Mo2Ta (space group P4/mmm, no. 123) was studied in DFT-PBEsol, where its average DOS within approximately ±0.4 eV of the Fermi level equals 0.537 states/eV per atom.
Within DFT-r2SCAN, Br6GeNa2Pb (space group R3, no. 146) (at 3 gigapascals) is found to have an ε_s of 25.